First-principles data

v2-sregTM run on Zr2V3Ir in P63/mmc finished: near-Fermi-level density of states (DOS, window half-width ≈ 0.4 eV) = 1.022 states/eV per atom
r2SCAN+SOC run on Ca2PtAl3 in P63/mmc, #194, neutral V_Pt center, 36-atom cell finished: near-Fermi-level density of states (DOS, window half-width ≈ 0.4 eV) = 0.368 states/eV per atom
DFT (r2SCAN) run on FePd3 in P63/mmc finished: near-Fermi-level density of states (DOS, window half-width ≈ 0.4 eV) = 0.650 states/eV per atom, degree of spin polarisation around E_F = -39.94 %, largest local magnetic moment (spin contribution) = 3.568 Bohr magnetons; vs expt.: FePd3 (Cu3Au type, Pm-3m): ordered moment = 2.7 μB (for Fe)
HSE12s run on Ca6Mg3Cu11AuGa9 in C222, #21 finished: near-Fermi-level density of states (DOS, window half-width ≈ 0.4 eV) = 0.381 states/eV per atom
r2SCAN+rVV10 run on CoIrAl2O8 in Immm finished: near-Fermi-level density of states (DOS, window half-width ≈ 0.4 eV) = 0.286 states/eV per atom, degree of spin polarisation around E_F = 9.28 %, largest local magnetic moment (spin contribution) = 0.710 Bohr magnetons, formation energy referenced to the Cmmm phases of IrAlO4 and CoAlO4 = -40.40 meV per atom
DFT (r2SCAN) run on Mg15Rh3Cu2Hg in C2/m finished: near-Fermi-level density of states (DOS, window half-width ≈ 0.4 eV) = 0.401 states/eV per atom, shear modulus (VRH average) = 24.73 GPa, E_Hill = 65.23 GPa, maximum zone-centre phonon frequency ω_max of the modelled cell = 339.9 cm⁻¹, formation energy referenced to the P4/mmm phases of Mg5RhCu and Mg5RhHg = 1.898 meV per atom, Poisson's ratio (Voigt–Reuss–Hill average) = 0.319
hybrid DFT (HSE06) run on Ag3Al5 in P-4m2, #115, Cd_Ag center (next to 4 Ag and 8 Al), 1 in 12 finished: near-Fermi-level density of states (DOS, window half-width ≈ 0.4 eV) = 0.325 states/eV per atom
hybrid DFT (HSE06) run on TiNb2Cu in P4mm, #99, Mo_Ti center, 1 in 8 finished: near-Fermi-level density of states (DOS, window half-width ≈ 0.4 eV) = 0.736 states/eV per atom
rev-vdW-DF2 run on Nb3WSi2C6 in P3m1, #156 finished: near-Fermi-level density of states (DOS, window half-width ≈ 0.4 eV) = 0.454 states/eV per atom
DFT-PBEsol run on CrFeCo2 in I-4m2 (remark: doubtful) finished: near-Fermi-level density of states (DOS, window half-width ≈ 0.4 eV) = 1.220 states/eV per atom, degree of spin polarisation around E_F = -22.17 %, largest local magnetic moment (spin contribution) = 1.832 Bohr magnetons
DFT-PBEsol run on Co4Ni3Ag in P2/m, #10, neutral V_Ni center (next to 8 Co and 4 Ni), 32-atom cell finished: near-Fermi-level density of states (DOS, window half-width ≈ 0.4 eV) = 1.165 states/eV per atom, degree of spin polarisation around E_F = -70.02 %, total spin magnetic moment of the cell = 33.94 Bohr magnetons, largest local magnetic moment (spin contribution) = 1.790 Bohr magnetons
BEEF-vdW run on ZrNbSn2Te4Se4 in Pm, #6 finished: near-Fermi-level density of states (DOS, window half-width ≈ 0.4 eV) = 0.397 states/eV per atom
DFT-PBEsol run on TiCoSi in P-62m, #189, Ta_Ti center, 1 in 9 finished: near-Fermi-level density of states (DOS, window half-width ≈ 0.4 eV) = 0.721 states/eV per atom
DFT-PBEsol run on Pd3Bi2MnO8 in P-1, #2, Pb_Bi center, 1 in 4 finished: near-Fermi-level density of states (DOS, window half-width ≈ 0.4 eV) = 0.137 states/eV per atom, degree of spin polarisation around E_F = 0.70 %, total spin magnetic moment of the cell = 5.838 Bohr magnetons, largest local magnetic moment (spin contribution) = 2.459 Bohr magnetons
DFT (r2SCAN) run on NbPd14Al in P4/mmm, #123, neutral V_Pd center (site 4 of 5), 32-atom cell finished: near-Fermi-level density of states (DOS, window half-width ≈ 0.4 eV) = 0.865 states/eV per atom
DFT-PBEsol run on Ta6Nb2CN3 in P2/m, #10 finished: near-Fermi-level density of states (DOS, window half-width ≈ 0.4 eV) = 0.385 states/eV per atom